Crystal, Symmetry, Theory, Result
Cs2Sc2NpTe6, C2/m, r2SCAN+rVV10, E_f -1.39 eV/atom
CaUMo4O16, "P2/c, no. 13", r2SCAN, principal EFG component Vzz at the Ca site 0.61 ×10²¹ V/m²; EFG asymmetry parameter η at the Ca site 0.24; size of the Ca NMR quadrupolar coupling CQ 0.600 MHz; maximum calcium nuclear quadrupole resonance (NQR) frequency 0.128 MHz; principal EFG component Vzz at the U site 93.8 ×10²¹ V/m²; EFG asymmetry parameter η at the U site 0.03